Simulation summary

[r²SCAN+rVV10] free-standing (111) slab of polar orthorhombic (Pca21) HfO2 with 10 cation layers, bare slab, polar direction along c (remark: not checked against measurements): effective coordination number in cation layer 7 (counted from the polarization's positive face) = 6.6, effective coordination number in cation layer 8 (counted from the polarization's positive face) = 6.6, effective coordination number in cation layer 9 (counted from the polarization's positive face) = 6.7, effective coordination number in cation layer 10 (counted from the polarization's positive face) = 5.7